DFT results

HSE06 fit to orders run on MnTcO3 in R32, transition: Néel finished: T_N^MF (HSE06, energy mapping) = 530 K, paramagnetic Curie temperature θp by energy-mapping analysis with HSE06 = -731 K, spin-wave bandwidth (HSE06, total-energy mapping) = 106 meV, spin-wave speed c from a spin model fitted to HSE06 energies of magnetic orderings = 13.0 km/s
HSE06 fit to orders run on CoB2O4 in C2/c, transition: Néel finished: T_N^MF (HSE06, energy mapping) = 41 K, paramagnetic Curie temperature θp by energy-mapping analysis with HSE06 = 5 K, spin-wave bandwidth (HSE06, total-energy mapping) = 11 meV, spin-wave speed c from a spin model fitted to HSE06 energies of magnetic orderings = 2.4 km/s
HSE06 fit to orders run on CuFe2O2F4 in P42/mnm, transition: Néel finished: T_N^MF (HSE06, energy mapping) = 307 K, paramagnetic Curie temperature θp by energy-mapping analysis with HSE06 = -213 K, spin-wave bandwidth (HSE06, total-energy mapping) = 155 meV, spin-wave speed c from a spin model fitted to HSE06 energies of magnetic orderings = 9.1 km/s